Crystal; Case; Method; Remark; Lowest principal value of the elastic dipole (positive if it expands the crystal) (charge +1, Fermi level at the valence band top) [eV]; Middle principal value of the elastic dipole (positive if it expands the crystal) (charge +1, Fermi level at the valence band top) [eV]; Highest principal value of the elastic dipole (positive if it expands the crystal) (charge +1, Fermi level at the valence band top) [eV]
zircon-type hafnium orthosilicate; N–vacancy defect pair (N_O–V_O), lowest-energy configuration for each charge state; DFT-r2SCAN; not checked against measurements; -1.9; 1.1; 10.7